| crystal | symmetry | system | functional | remark | result |
|---|---|---|---|---|---|
| In8 Se1 | I4/mmm | (100) face, 11.3-Å-thick slab | vdW-DF3-opt2 | doubtful | density of states within about 0.2 eV of the Fermi energy 0.466 states/eV per atom |
| Mg2 Ni1 Y1 | - | (001) thin film, slab thickness of about 12 Å, surface indexed in the ordered cell | HSE06 | - | density of states within about 0.2 eV of the Fermi energy 0.412 states/eV per atom |
| As1 Rh1 Ti1 | P6̄2m | (101̄0) face, 22.3-Å-thick slab | r²SCAN | - | density of states within about 0.2 eV of the Fermi energy 0.617 states/eV per atom |
| MnGaB | Cmmm | (110) surface, 11.1 Å film | optB88-vdW | - | density of states within about 0.2 eV of the Fermi energy 0.496 states/eV per atom; spin polarization near the Fermi level -2.97 %; highest spin magnetic moment among all atomic sites 2.772 μ_B |
| Ca1 Ge2 | - | (112̄0) thin film, with a thickness of about 10 Å | r²SCAN | - | density of states within about 0.2 eV of the Fermi energy 0.537 states/eV per atom |
| Co1 Ge2 | I4/mcm | (101) face, 5.6-Å-thick slab | LDA | - | density of states within about 0.2 eV of the Fermi energy 0.584 states/eV per atom |
| Bi3 Se2 Te2 | C2/m | (110) face, 12.5-Å-thick slab | HSE06 | - | density of states within about 0.2 eV of the Fermi energy 0.273 states/eV per atom |
| Mo1 Pd3 | I4/mmm | (100) face, 3.8-Å-thick slab | vdW-DF3-opt2 | - | density of states within about 0.2 eV of the Fermi energy 1.259 states/eV per atom |
| Ag1 Ge2 Hf1 | P4/nmm | (100) face, 9.6-Å-thick slab | r2SCAN+SOC | - | density of states within about 0.2 eV of the Fermi energy 0.553 states/eV per atom |
| Cu1 La2 Si1 | R3m | (112̄0) face, 4.2-Å-thick slab | LDA | - | density of states within about 0.2 eV of the Fermi energy 0.975 states/eV per atom |
| Ti6MoCu | I4/mmm | - | HSE06 | - | density of states within about 0.2 eV of the Fermi energy 0.832 states/eV per atom |
| As1 K1 Rb2 | P6₃/mmc | - | PBEsol | - | density of states within about 0.2 eV of the Fermi energy 0.583 states/eV per atom; Voigt–Reuss–Hill shear modulus 6.57 GPa; modulus of elasticity (Hill average) 16.88 GPa; elastic constant C11 23.08 GPa; elastic constant C12 10.81 GPa; elastic constant C13 5.71 GPa |
| Co1 Cu6 | R3̄m | (0001) face, 14.4-Å-thick slab | r²SCAN | - | density of states within about 0.2 eV of the Fermi energy 0.392 states/eV per atom; spin polarization near the Fermi level -21.99 %; highest spin magnetic moment among all atomic sites 1.924 μ_B |
| Au1 In2 La3 Mg3 | P6̄2m | - | HSE03 | - | density of states within about 0.2 eV of the Fermi energy 0.700 states/eV per atom |
| Ni2 P1 Te2 | P6₃/mmc | isolated sheet, 2-layer slab | HSE06+D3(BJ) | - | density of states within about 0.2 eV of the Fermi energy 0.378 states/eV per atom |
| Ir2 Sn3 | C2/c | (010) face, 6.0-Å-thick slab | r²SCAN | - | density of states within about 0.2 eV of the Fermi energy 0.403 states/eV per atom |
| Co2 In1 Ti2 | P4/mbm | - | PBEsol | - | density of states within about 0.2 eV of the Fermi energy 0.795 states/eV per atom; Voigt–Reuss–Hill shear modulus 65.96 GPa; modulus of elasticity (Hill average) 174.1 GPa; elastic constant C11 244.7 GPa; elastic constant C12 125.2 GPa; elastic constant C13 112.4 GPa |
| Al1 Cu1 Pt2 | I4/mmm | - | HSE06 | - | density of states within about 0.2 eV of the Fermi energy 0.185 states/eV per atom; average electron speed at the Fermi level 12.25 10⁵ m/s |
| Au2Ga5 | - | (001) film, about 10 Å thick (on the ordered crystal's own axes), with Ag for the outermost Au | PBEsol | - | density of states within about 0.2 eV of the Fermi energy 0.356 states/eV per atom |
| Hf1 Se2 Ta1 Te2 | Cm | isolated sheet, 2-layer slab | LDA | - | density of states within about 0.2 eV of the Fermi energy 0.454 states/eV per atom |
| Al2 Au2 Sr1 | P4/nmm | - | N12 | - | density of states within about 0.2 eV of the Fermi energy 0.438 states/eV per atom |
| C1 Mo2 | Pnnm | - | HISS | - | density of states within about 0.2 eV of the Fermi energy 0.442 states/eV per atom |
| Au2 Sr1 Zn2 | I4/mmm | (100) face, 4.2-Å-thick slab | r²SCAN | - | density of states within about 0.2 eV of the Fermi energy 0.386 states/eV per atom |
| Ge3 Rh1 Sr1 | I4mm | - | r²SCAN | - | density of states within about 0.2 eV of the Fermi energy 0.341 states/eV per atom |